First-principles data

crystal	symmetry	case	functional	remark	result	experiment
AgCsF3	I4/mcm	+2.4% biaxial strain in the (001) plane, other dimensions held	DFT-PBEsol	-	mean density of states in a window of roughly ±0.2 eV centred on E_F 0.220 states/eV per atom; E_strained − E_unstrained 4.231 meV/atom; mean in-plane stress σ_∥ (positive = tensile) 1.558 GPa	-
LuF3	P-3c1	+2.4% uniaxial strain along [0001]	MACE-MPA-0 (machine-learned potential)	-	E_strained − E_unstrained 3.442 meV/atom; axial stress under uniaxial loading (tensile positive) 3.944 GPa	-
Hg2Mg4SeSTe4	C2	-	PET-OMat-S (machine-learned potential)	-	lowest zone-centre optic mode frequency (negative when imaginary) 18.29 1/cm	-
Sn2HfBa3O9	Cmmm	-	DFT-PBE	-	average electron effective mass 0.27 m₀	-
ordered ZrS1.5Se0.5	-	sheet	DFT-HSE06	-	computed E_g 1.8 eV	-
AlZnScO4	R3m	-1.2% biaxial strain in the (0001) plane	PET-OMat-S (machine-learned potential)	-	E_strained − E_unstrained 3.001 meV/atom; mean in-plane stress σ_∥ (positive = tensile) -3.667 GPa	-
AlBAs2	Cm	+0.5% biaxial strain in the (001) plane	DFT-PBEsol	-	average volume per atom 19 Å^3/atom	-
TlAuSe2	I-4m2	+0.5% biaxial strain in the (001) plane	LAK	-	computed E_g 0.0 eV	-
L10 CuAu	P4/mmm	+2% biaxial strain in the (001) plane, other dimensions held	PET-OMat-S (machine-learned potential)	-	E_strained − E_unstrained 9.827 meV/atom; mean in-plane stress σ_∥ (positive = tensile) 5.018 GPa	-
SnMn3N	P-4m2	-	DFT-PBEsol	-	mean density of states in a window of roughly ±0.4 eV centred on E_F 0.910 states/eV per atom; maximum local spin moment 2.210 μ_B	SnMn3N (T1 tetragonal (c/a > 1)): ordered moment = 3.5 μB (for Mn, Mn(III) site, approximate, preliminary data, neutron diffraction)
WSeTe	-	sheet, +1.2% biaxial strain in its plane	DFT (LDA)	doubtful	VBM depth below vacuum 5.6 eV	-
ordered NiSe0.5Te0.5	P-6m2	-	DFT-PBE	-	average volume per atom 17 Å^3/atom	-